First-principles data

Ga2AlNP2 in I-4m2; LDA (VWN); orientationally averaged effective hole mass (harmonic average) 0.253 m_e
Mo₂WTaN₄ in P3̄m1, under 3 GPa; r2SCAN meta-GGA; near-Fermi-level density of states (DOS, window half-width ≈ 0.2 eV) 0.317 states/eV per atom